With r2SCAN, we obtain for a Ga atom (bonded to 4 O at 1.84 to 1.94 Å) in amorphous InGaZnO4 (cooled at 270 K/ps) (defect-free, quenched sample 2) (remark: such values missed their lab check; a learned potential made the glass; the sign means little, as η is near 1) a ⁷¹Ga quadrupolar coupling constant C_Q of 28.5 MHz and a quadrupolar asymmetry of 0.95.